Simulation summary

compound  system  functional  remark  ¹⁷O quadrupolar coupling constant C_Q [MHz]
a-InGaZnO4 (cooling rate 3 K/ps)  O atom (bonded to 3 In and 1 Ga at 1.94 to 2.34 Å), pristine, quenched model 4  HSE06 on r2SCAN geometries  such values missed their lab check; a learned potential made the glass  2.61